We ran r2SCAN on Mg₆Rh [Cmcm, #63] and found that its average vacancy-set energy is 0.97 eV.
We ran r2SCAN on NbSi [Cmcm, #63] and found that its average vacancy-set energy is 1.07 eV.
We ran r2SCAN on Mn₅Ga [Cmmm, #65] and found that its average vacancy-set energy is 1.39 eV.
When CoNiSb₆ [C2/m, #12] is calculated with r2SCAN, the average vacancy-set energy is 1.15 eV.
We ran r2SCAN on MnNi6Ge [P4/mmm] and found that its average vacancy-set energy is 1.55 eV.
We ran r2SCAN on Fe₃Pd [Fm3̄m, #225] and found that its average vacancy-set energy is 1.30 eV.
We ran r2SCAN on La₂AgIn₃ [P3m1, #156] and found that its average vacancy-set energy is 1.53 eV.
We ran r2SCAN on Ca5Sn2 [Cccm] and found that its average vacancy-set energy is 0.89 eV.
We ran r2SCAN on Y6GaSi2 [Immm] and found that its average vacancy-set energy is 1.58 eV.
We ran r2SCAN on BaCu₉Si₄ [I4/mcm, #140] and found that its average vacancy-set energy is 0.55 eV.
When TiAu₂ [I4/mmm, #139] is calculated with r2SCAN, the average vacancy-set energy is 1.23 eV.
We ran r2SCAN on Zr2SnSi3 [C2221] and found that its average vacancy-set energy is 1.95 eV.
We ran r2SCAN on orthorhombic MnCoSi [Pnma, #62] and found that its average vacancy-set energy is 1.87 eV.
When MnRhBi₃ [Cmmm, #65] is calculated with r2SCAN+rVV10, the average vacancy-set energy is 0.95 eV.
We ran r2SCAN on Mn₃Fe₃Ga₂ [P4̄m2, #115] and found that its average vacancy-set energy is 1.28 eV.
When GdCu₅Al₇ [Imm2, #44] is calculated with r2SCAN, the average vacancy-set energy is 1.05 eV.